Computed values

HSE predicts that the Cl_{C}-H_{i} associate in 4H-silicon carbide (4H polytype, charge +1, spin 1/2, on the quasi-cubic site of C, about C1 symmetry, nucleus: C with 4 Si at 1.83 to 1.90 Å, 1.83 Å from the atom with the most spin) has a ¹³C hyperfine tensor eigenvalue with the smallest absolute value of 30.2 MHz, a ¹³C hyperfine principal value A_2 (intermediate in magnitude) of 30.5 MHz, a largest-magnitude principal value of the ¹³C hyperfine tensor of 35.8 MHz and a core polarisation term of the ¹³C isotropic HFCC of 0.28 MHz.